Simulation summary

Formula, Space group, Case, Functional, Result
IrRuSc2, #225, -, DFT (r2SCAN), lattice constant a 6.399 angstrom; density 9.713 g/cm^3; mean nearest-neighbour distance 2.771 angstrom; smallest interatomic separation 2.771 angstrom
WYC2, #62, "S_{C} center (next to 2 W), 1 out of 16", DFT (r2SCAN), "lattice constant a 5.789 angstrom; unit-cell parameter b 3.383 angstrom; unit-cell parameter c 10.89 angstrom; ⟨dNN⟩ (dopant site, 2-fold coordination) 2.405 angstrom; relative change in mean atomic volume 2.361 %"
GaTi2N MAX phase, -, "In_{Ti} center, with 2.78% indium", DFT (r2SCAN), "lattice constant a 3.005 angstrom; unit-cell parameter c 13.30 angstrom; ⟨dNN⟩ (dopant site, 3-fold coordination) 2.532 angstrom; relative change in mean atomic volume 0.891 %"
nickel aluminate (NiAl2O4), #141, "Ru_{Al} center, 1 out of 8", DFT-PBEsol, "lattice constant a 5.736 angstrom; unit-cell parameter c 8.118 angstrom; ⟨dNN⟩ (dopant site, 6-fold coordination) 2.035 angstrom; relative change in mean atomic volume 1.616 %"